First-principles data

K3PuNb2O9 in P-3m1, No. 164 | r2SCAN+U | mean net atomic charge of K from Bader analysis: 0.84 e | mean net atomic charge of Pu from Bader analysis: 2.66 e | mean net atomic charge of Nb from Bader analysis: 2.88 e | mean net atomic charge of O from Bader analysis: -1.22 e
SrLa5Bi6 in C2/m, No. 12 | r2SCAN+rVV10 | mean net atomic charge of Sr from Bader analysis: 1.38 e | mean net atomic charge of La from Bader analysis: 1.55 e | mean net atomic charge of Bi from Bader analysis: -1.52 e
Zr2SbSe6 in C2/m, No. 12 | r2SCAN+rVV10 | mean net atomic charge of Zr from Bader analysis: 2.02 e | mean net atomic charge of Sb from Bader analysis: 1.15 e | mean net atomic charge of Se from Bader analysis: -0.87 e
RbCrP2Se7 in C2 | r2SCAN+rVV10 | mean net atomic charge of Rb from Bader analysis: 0.85 e | mean net atomic charge of Cr from Bader analysis: 1.27 e | mean net atomic charge of P from Bader analysis: 0.52 e | mean net atomic charge of Se from Bader analysis: -0.45 e
Y3Ni2PdIn3 in P-62m, No. 189 | DFT-r2SCAN | mean net atomic charge of Y from Bader analysis: 1.61 e | mean net atomic charge of Ni from Bader analysis: -1.28 e | mean net atomic charge of Pd from Bader analysis: -1.16 e | mean net atomic charge of In from Bader analysis: -0.38 e
AuIn2S in R-3m, No. 166 | DFT-r2SCAN | mean net atomic charge of Au from Bader analysis: -0.79 e | mean net atomic charge of In from Bader analysis: 0.93 e | mean net atomic charge of S from Bader analysis: -1.07 e
tetragonal SrCrO3 in P4/mmm, No. 123 | r2SCAN+U | mean net atomic charge of Sr from Bader analysis: 1.63 e | mean net atomic charge of Cr from Bader analysis: 2.07 e | mean net atomic charge of O from Bader analysis: -1.23 e
D024 HfPt3 | DFT-r2SCAN | mean net atomic charge of Hf from Bader analysis: 2.01 e | mean net atomic charge of Pt from Bader analysis: -0.67 e
MgCrTiS4 in Imma, No. 74 | DFT-r2SCAN | mean net atomic charge of Mg from Bader analysis: 1.67 e | mean net atomic charge of Cr from Bader analysis: 1.43 e | mean net atomic charge of Ti from Bader analysis: 1.76 e | mean net atomic charge of S from Bader analysis: -1.21 e
Pb2OBrF in Cmme, No. 67 | DFT-r2SCAN | mean net atomic charge of Pb from Bader analysis: 1.38 e | mean net atomic charge of O from Bader analysis: -1.24 e | mean net atomic charge of Br from Bader analysis: -0.72 e | mean net atomic charge of F from Bader analysis: -0.81 e
Ag2Au2Zn7 in C2/m | DFT-r2SCAN | mean net atomic charge of Ag from Bader analysis: -0.25 e | mean net atomic charge of Au from Bader analysis: -0.84 e | mean net atomic charge of Zn from Bader analysis: 0.31 e
Sr2MgO2Cl2 in I4/mmm, No. 139 | DFT-r2SCAN | mean net atomic charge of Sr from Bader analysis: 1.59 e | mean net atomic charge of Mg from Bader analysis: 1.74 e | mean net atomic charge of O from Bader analysis: -1.60 e | mean net atomic charge of Cl from Bader analysis: -0.85 e
PbSc2Se4 in Pnma, No. 62 | r2SCAN+rVV10 | mean net atomic charge of Pb from Bader analysis: 1.04 e | mean net atomic charge of Sc from Bader analysis: 1.81 e | mean net atomic charge of Se from Bader analysis: -1.16 e
C10H10BiN11 in Cmc21, No. 36 | r2SCAN+rVV10 | mean net atomic charge of Bi from Bader analysis: 1.88 e | mean net atomic charge of C from Bader analysis: 0.20 e | mean net atomic charge of N from Bader analysis: -0.43 e | mean net atomic charge of H from Bader analysis: 0.09 e
C10H11BrN4 in P-1, No. 2 | r2SCAN+rVV10 | mean net atomic charge of C from Bader analysis: 0.22 e | mean net atomic charge of H from Bader analysis: 0.08 e | mean net atomic charge of N from Bader analysis: -0.73 e | mean net atomic charge of Br from Bader analysis: -0.21 e
CuAgAl in I4mm | DFT-r2SCAN | mean net atomic charge of Cu from Bader analysis: -0.70 e | mean net atomic charge of Ag from Bader analysis: -0.74 e | mean net atomic charge of Al from Bader analysis: 1.44 e
YCuAg in C2/m, No. 12 | DFT-r2SCAN | mean net atomic charge of Y from Bader analysis: 1.66 e | mean net atomic charge of Cu from Bader analysis: -0.80 e | mean net atomic charge of Ag from Bader analysis: -0.86 e
Zn2CrV3O8 in R-3 | r2SCAN+U | mean net atomic charge of Zn from Bader analysis: 1.34 e | mean net atomic charge of Cr from Bader analysis: 1.85 e | mean net atomic charge of V from Bader analysis: 1.93 e | mean net atomic charge of O from Bader analysis: -1.29 e
La2Pd2Si3 in Cmcm, No. 63 | DFT-r2SCAN | mean net atomic charge of La from Bader analysis: 1.46 e | mean net atomic charge of Pd from Bader analysis: -0.65 e | mean net atomic charge of Si from Bader analysis: -0.54 e
C4H9NO4S in Pc, No. 7 | r2SCAN+rVV10 | mean net atomic charge of C from Bader analysis: 0.80 e | mean net atomic charge of H from Bader analysis: 0.33 e | mean net atomic charge of O from Bader analysis: -1.26 e | mean net atomic charge of N from Bader analysis: -1.17 e | mean net atomic charge of S from Bader analysis: 0.03 e
La2Cu3Ga4Ge in P-4m2, No. 115 | DFT-r2SCAN | mean net atomic charge of La from Bader analysis: 1.50 e | mean net atomic charge of Cu from Bader analysis: -0.53 e | mean net atomic charge of Ga from Bader analysis: -0.20 e | mean net atomic charge of Ge from Bader analysis: -0.60 e
CaYIrPd in F-43m | DFT-r2SCAN | mean net atomic charge of Ca from Bader analysis: 1.30 e | mean net atomic charge of Y from Bader analysis: 1.68 e | mean net atomic charge of Ir from Bader analysis: -1.86 e | mean net atomic charge of Pd from Bader analysis: -1.12 e
Zr2Co3Ge4 in Cmce | DFT-r2SCAN | mean net atomic charge of Zr from Bader analysis: 1.55 e | mean net atomic charge of Co from Bader analysis: -0.37 e | mean net atomic charge of Ge from Bader analysis: -0.50 e
ScCoIr2Ga4 in R-3m | DFT-r2SCAN | mean net atomic charge of Sc from Bader analysis: 1.58 e | mean net atomic charge of Co from Bader analysis: 0.03 e | mean net atomic charge of Ir from Bader analysis: -1.47 e | mean net atomic charge of Ga from Bader analysis: 0.33 e
Ba4Sm4Zn3PtO15 in P63mc | DFT-r2SCAN | mean net atomic charge of Ba from Bader analysis: 1.55 e | mean net atomic charge of Sm from Bader analysis: 2.17 e | mean net atomic charge of Zn from Bader analysis: 1.23 e | mean net atomic charge of Pt from Bader analysis: 1.50 e | mean net atomic charge of O from Bader analysis: -1.34 e
Fr2NaInAs2 in Ibam | r2SCAN+rVV10 | mean net atomic charge of Fr from Bader analysis: 0.68 e | mean net atomic charge of Na from Bader analysis: 0.80 e | mean net atomic charge of In from Bader analysis: 0.65 e | mean net atomic charge of As from Bader analysis: -1.41 e
Y2Pd2Pt4P in I4/mmm, No. 139 | DFT-r2SCAN | mean net atomic charge of Y from Bader analysis: 1.88 e | mean net atomic charge of Pd from Bader analysis: -0.39 e | mean net atomic charge of Pt from Bader analysis: -0.81 e | mean net atomic charge of P from Bader analysis: 0.28 e
FeCrTe4 in P2/m, No. 10 | r2SCAN+rVV10 | mean net atomic charge of Fe from Bader analysis: 0.53 e | mean net atomic charge of Cr from Bader analysis: 0.94 e | mean net atomic charge of Te from Bader analysis: -0.37 e
Hf2Mn3Si in C2/m | DFT-r2SCAN | mean net atomic charge of Hf from Bader analysis: 1.25 e | mean net atomic charge of Mn from Bader analysis: -0.46 e | mean net atomic charge of Si from Bader analysis: -1.11 e
Li2BaPtCl8 in P-1 | r2SCAN+rVV10 | mean net atomic charge of Li from Bader analysis: 0.91 e | mean net atomic charge of Ba from Bader analysis: 1.67 e | mean net atomic charge of Pt from Bader analysis: 1.06 e | mean net atomic charge of Cl from Bader analysis: -0.57 e
Sc2AuSe in R-3m, No. 166 | DFT-r2SCAN | mean net atomic charge of Sc from Bader analysis: 1.66 e | mean net atomic charge of Au from Bader analysis: -1.86 e | mean net atomic charge of Se from Bader analysis: -1.45 e
La2PdGe2 in C2/m, No. 12 | DFT-r2SCAN | mean net atomic charge of La from Bader analysis: 1.50 e | mean net atomic charge of Pd from Bader analysis: -0.94 e | mean net atomic charge of Ge from Bader analysis: -1.03 e